Simulation summary

When In2Ta3Ti3 (I4mm, #107) is calculated with optB88-vdW (remark: doubtful: it includes the strain energy of another functional's geometry), the energy of mixing from Ti3In and Ta3In in the P4/mmm structure is 77.45 meV/atom.